Computed values

2,2,6,6-tetramethyl-3,5-heptanedione (enol) adsorbed on bare Co(0001), undissociated, 0.68 molecules/nm² by vdW-DF2 -> shortest interfacial C-Co bond, adsorbate C to substrate Co 2.18 Å